With DFT (r2SCAN), we obtain for PdRb4Cs3P2 [Cmcm, orthorhombic] a V/N of 66 Å^3/atom.
With r2SCAN+rVV10, we obtain for Mn3CoTe4 [I-42m, tetragonal] a density of 5.45 g/cm³, a decomposition energy ΔE_d (compound minus competing phases) of 74 meV/atom and a crystal binding energy relative to isolated atoms of 3.56 eV per atom.
With DFT (r2SCAN), we obtain for LiCsCl2 [P4/mmm, tetragonal] a magnetization M of 0.0 μB/atom.
With DFT (r2SCAN), we obtain for Nb4Na2O11 [Cm, monoclinic] a density of 4.96 g/cm³, a decomposition energy ΔE_d (compound minus competing phases) of 26 meV/atom and a crystal binding energy relative to isolated atoms of 6.27 eV per atom. When Nb4Na2O11 (C2/c) is measured, the density is 4.75 g/cm³ (directly measured density).
With DFT (r2SCAN), we obtain for monoclinic lanthanum cobalt manganese oxide a heat of formation of -2.8 eV per atom.
Calculations on RbNa2BO3 [Pmmn] (gap: G0W0, wavelength: 589, thickness: 500) with r2SCAN with independent particles and G0W0's gap yield a polarization anisotropy of the absorption onset of 0.95 eV, an optical absorption coefficient α at 589 nm of 0.00 per μm, an electronic contribution to the relative permittivity at the independent-particle level of 2.32 and an Abbe's number of 80.6.
Calculations on calcite-type lutetium orthoborate with G0W0 from r2SCAN yield a calculated difference between the direct and fundamental G0W0 band gaps without excitonic effects of 0.37 eV.
Calculations on CsScHfO4 [P-1] (gap: HSE06, wavelength: 589, thickness: 500) with an independent-particle absorption spectrum (r2SCAN, shifted to HSE06's gap) yield an Abbe's number of 41.5.